With a photovoltaic cell's simulation (drift-diffusion, with HSE06's gap and AMSET on r2SCAN's bands), we obtain for CuInTeS [Cc] (light: 638, lifetime: 1, gap: HSE06, bands: semilocal) a cell efficiency under the laser at 638 nm of 27.6 %, an open-circuit voltage under the laser at 638 nm of 0.72 V, a short-circuit current per watt under the laser at 638 nm of 487 mA/W and a fill factor under the laser at 638 nm of 79 %.